interstitial O atom in the vicinity of the a-SiO2/a-InGaZnO4 interface, site in a-SiO2 at 1.6 Å from interface no. 2, bound to 2 O in the +2 state and to 2 Si in the -2 state; HISS (remark: one site in one model; one charge is only metastable; its depth differs with its charge; the same calculation in HSE06 missed its lab check); thermodynamic charge-state transition energy (+2/+1) measured from the valence band top of amorphous InGaZnO4: -0.40 eV